Calculated properties

According to a mean-field microkinetic model on rev-vdW-DF2 (worse than guessing on published processes), thermal ALD of Cu on Cu(111) from Cu(P(CH3)3)Cp, then O3 (doses: 10 Pa for 2 s then 100 Pa for 10 s, with 5 s purges) (remark: this model missed its lab check; the growth of metal is probably false, as such processes give oxides; the precursor already loosens a ligand as it lands; the model has no sink for the precursor's carbon, so any that stays limits growth; saturation is unsure, as dense layers rebuild the surface; rests on which adsorbates are assumed to crowd each other; the precursor may go on decomposing, so the real window may end far lower; the film may be impure) has a lower bound of the atomic layer deposition temperature window, scanned over 50–400 °C of 200 °C.